Ba on Hf's site next to Ta on Hf's site in monoclinic HfO2 [P21/c] (charge -2, spin 1/2, about C1 symmetry, nucleus: Ta with 7 O at 1.94 to 2.35 Å, part of the defect and with the most spin) was studied in DD-PBE0 on HSE06 geometries (remark: transition-metal guests' couplings missed their lab check; much of the isotropic part may be the PAW potential's error; the PAW potential made test molecules' isotropic parts too large; the orbital term is left out, and may be large; the isotropic part lacks core polarization), where its isotropic ¹⁸¹Ta hyperfine coupling a equals -525 MHz. A Fe_Hf center in hafnium orthosilicate [I41/amd] (charge -1, spin 5/2, about D2d symmetry, nucleus: O with 1 Si at 1.62 Å, 1 Fe at 2.07 Å and 1 Hf at 2.23 Å, 2.07 Å from the atom with the most spin, mean of 4 alike) was studied in DD-PBE0 on HSE06 geometries (remark: the sign means little, as η is near 1), where its quadrupole coupling eQVzz/h of ¹⁷O equals 3.26 MHz. Within r²SCAN+rVV10, originally adsorbate-free β-Si3N4(10-10) following uptake of 13.6 H atoms nm⁻² (1.32 nm² cell) (remark: a rebuilt layer, which a real surface needn't reach) is found to have a mean Bader charge (added H bonded to 1 Si) of -0.72 e and a mean H-Si bond length (added H bonded to 1 Si) of 1.482 Å. Within r²SCAN+rVV10, the band of the rock of CH3 bonded to N (the highest in wavenumber of 3 such; one mode per cell) at the reacting site before the step SiMe3* → SiMe2* + Me* (earlier: SiMe3(NMe2) dissociates at its bond to NMe2) on clean Ru(0001) surface (1.0 nm² cell) is found to have a share of the named motion in the band of 74 %.